{"compound": "InGaZnO4 (amorphous)", "system": "Ga atom (bonded to 4 O; 3.98 Å from the defect) at interstitial H (charge +1; as a hydroxyl; nearest metals Zn at 2.3 Å, Zn at 2.6 Å, Zn at 2.6 Å, Zn at 2.7 Å and Ga at 2.8 Å)", "method": "HSE06 on r²SCAN geometries", "remark": "such values missed their lab check; a learned potential made the glass", "NQCC C_Q for Ga-71 [MHz]": -30.1}